* substitutional Cl at the O site in a-InGaZnO with In:Ga:Zn = 1:1:2, on the O site with neighbors Zn (1.93 Å), Zn (2.01 Å), In (2.08 Å) and Zn (2.11 Å) in the pristine host: HISS (remark: a learned potential made the glass; not checked against measurements; one site in one model; includes a lasting rearrangement of the glass) energy change on filling the oxygen vacancy from ½Cl2 (charge 0 before and +1 after, Fermi level at the conduction band edge, negative if favourable) -1.46 eV